{"formula": "reaction Ru(dmpd)2* → Ru(CH3C(CH)CHC(CH2)CH3)(dmpd)* + H* on Ru(0001) precovered with 5.0 H per nm²", "case": "1.59 nm² cell, dmpd: 2,4-dimethylpentadienyl", "xc": "harmonic transition-state theory on RPBE//rev-vdW-DF2", "remark": "the search may have missed a lower arrangement of the layer; the barrier may be too low, as DFT didn't follow the whole path; any barrier to entering the layer is left out; no saddle, as the path falls straight to the products; may be too fast, as any rise to the separated fragments isn't counted", "log10 of the reactive sticking probability at 300 °C, assuming no blocking by the layer": -19.0}
{"formula": "reaction Rh(CH2CHCHCH2)(Cp)* + O* → Rh(CH2CHCCH2)(Cp)* + OH* on Rh(211)", "xc": "RPBE//rev-vdW-DF2", "E_a relative to separately adsorbed reactants [eV]": 1.44}